Zn$_{4}$Cd$_{2}$SOTe$_{4}$ in C2, No. 5 by LDA (remark: doubtful: it includes the strain energy of another functional's geometry) -> formation energy per atom -0.51 eV per atom